crystal; symmetry; case; method; remark; E_surf [J/m^2]; measured
Ga2AlAs2Sb; I-4m2; (100) surface, 8.4 Å film; PBEsol; doubtful: it includes the strain energy of another functional's geometry; 0.65; -
W2Ta (100) surface; Fmmm, orthorhombic; 8.0 Å film; PBE; doubtful: it includes the strain energy of another functional's geometry; 3.72; -
AuIn4; C2/m; (100) surface, 6.1 Å film; PET-OMat-S (machine-learned potential); -; 0.35; -
bcc Fe (001) surface; Im-3m, cubic; 9.9 Å film; PBE; -; 2.52; Fe (Im-3m): mean surface energy = 2 J/m²
ZnHgMg2Se4 (010) surface; Cm, monoclinic; 4.2 Å film; SevenNet-l3i5+D3(BJ) (machine-learned potential); -; 0.44; -
NaBi; P4/mmm; (110) surface, 12.0 Å film; MACE-MPA-0 (machine-learned potential); -; 0.27; -
PbMg (100) surface; C2/m, monoclinic; 21.9 Å film; vdW-DF2; doubtful: it includes the strain energy of another functional's geometry; 0.27; -
rock-salt NiH (001) surface; -; 9.2 Å film; MACE-MPA-0 (machine-learned potential); -; 2.55; -
Al2GaSbAs2 (100) surface; I-4m2, tetragonal; 6.3 Å film; PET-OMat-S (machine-learned potential); -; 0.60; -
CuBiSeO (100) surface; P4/nmm, tetragonal; 9.7 Å film; WC; doubtful: it includes the strain energy of another functional's geometry; 0.55; -
Zn4S3Se (010) surface; Cm, monoclinic; 7.7 Å film; LDA; doubtful: it includes the strain energy of another functional's geometry; 0.55; -
rutile SnO2; P42/mnm; (110) surface, 10.1 Å film; LDA; doubtful: it includes the strain energy of another functional's geometry; 1.48; -
β-MoSi2 (0001) surface; -; 6.6 Å film; PBEsol; -; 2.32; -
ZnCdTe2 (11-20) surface; P3m1, trigonal; 4.4 Å film; r2SCAN; -; 0.21; -
IrTe2 (001) surface; C2/m, monoclinic; 9.0 Å film; PET-OMat-S (machine-learned potential); -; 0.72; -
Ga5As4Sb (100) surface; Imm2, orthorhombic; 4.1 Å film; PET-OMat-S (machine-learned potential); -; 0.41; -
Sr2MgWO6; I4/m; (100) surface, 11.1 Å film; MACE-MPA-0 (machine-learned potential); -; 1.25; -
baddeleyite-type TiO2 (001) surface; P2_1/c, monoclinic; 7.4 Å film; r2SCAN; doubtful: it includes the strain energy of another functional's geometry; 0.92; TiO2 (rutile, P42/mnm): mean surface energy = 2.2 J/m² (calorimetry)
FeCo (010) surface; Cmme, orthorhombic; 8.1 Å film; revPBE; doubtful: it includes the strain energy of another functional's geometry; 2.35; -
TiGeSi (010) surface; Imm2, orthorhombic; 7.0 Å film; r2SCAN; doubtful: it includes the strain energy of another functional's geometry; 1.68; -
RbCs (110) surface; Pm-3m, cubic; 16.3 Å film; PBE; -; 0.07; -
BAl2P2As (100) surface; Imm2, orthorhombic; 9.2 Å film; CHGNet 0.3.0 (machine-learned potential); -; 0.38; -
InSc2N3 (001) surface; Immm, orthorhombic; 19.2 Å film; MACE-MPA-0 (machine-learned potential); -; 2.60; -
beta1-ZnNi (110) surface; -; 3.8 Å film; LDA; doubtful: it includes the strain energy of another functional's geometry; 2.46; -
BiNa3 (110) surface; Fm-3m, cubic; 10.7 Å film; PBEsol; -; 0.35; -
PtPb4; P4/nbm; (101) surface, 6.7 Å film; PBE; doubtful: it includes the strain energy of another functional's geometry; 0.37; -
TiHgN2 (11-20) surface; P3m1, trigonal; 6.9 Å film; SevenNet-0 (machine-learned potential); -; 0.57; -
theta-TaN (11-20) surface; P-6m2, hexagonal; 7.3 Å film; PBEsol; -; 3.45; -
PtPdGeSi; P21/m; (001) surface, 18.2 Å film; RPBE; doubtful: it includes the strain energy of another functional's geometry; 0.82; -
Ga3Al2As4Sb; R3m; (11-20) surface, 4.1 Å film; vdW-DF-cx; doubtful: it includes the strain energy of another functional's geometry; 0.64; -
TaGe2; P6222; (0001) surface, 4.5 Å film; r2SCAN; doubtful: it includes the strain energy of another functional's geometry; 1.71; -
Si2N2O (010) surface; Cmc2_1, orthorhombic; 11.1 Å film; r2SCAN+D4; doubtful: it includes the strain energy of another functional's geometry; 2.42; -